Simulation summary

reaction of adsorbed Hf(NH)Cl to give adsorbed Hf(HCl)N on a slab of HfN(100) terminated by Hf/N by harmonic transition-state theory on RPBE//rev-vdW-DF2 (remark: the program warned about an electronic state; probably too high; no saddle, and the path may rise further; a reactant or product has no intact minimum) → decadic logarithm of the forward rate coefficient in s⁻¹ at 200 °C -16.6, decadic logarithm of the forward rate coefficient in s⁻¹ at 300 °C -11.2, decadic logarithm of the forward rate coefficient in s⁻¹ at 400 °C -7.3